Simulation summary

The (11-20) surface of BaAgAs in P63/mmc (9.1 Å film) was studied in HSE06+D3(BJ), where its ionization potential equals 3.64 eV.